When a t-ZrO₂ (001) slab in vacuum (P42/nmc, 6 cation layers) (1 adsorbed H₂O per face per 26 Å² surface unit cell, indices based on a 3.6 × 3.6 × 5.2 Å unit cell) is calculated with r2SCAN+rVV10 (remark: not checked against measurements; the film left that phase as it relaxed, and what it became depends on the search), the excess stress per face along the cell's 5.08 Å edge (positive if tensile) is -0.62 N/m, the excess stress per face perpendicular to the cell's 5.08 Å edge (positive if tensile) is 0.26 N/m and the magnitude of the shear excess stress per face along the cell's 5.08 Å edge is 1.63 N/m.